Computed values

crystal & space group & system & method & result \\
\hline
GaAlO3 & R-3 & (11-20) surface, 4.9 Å film & DFT (PBEsol) & EA 4.68 eV \\
CuAl2-type RhZr2 & - & palladium-for-rhodium substitution, substituted fraction x = 1/8 & r2SCAN meta-GGA & cell length a 6.519 Å; c 5.606 Å; doped-site bond distance d_avg, averaged over the 10 nearest neighbours 2.829 Å; ΔV_atom/V_atom -0.114 % \\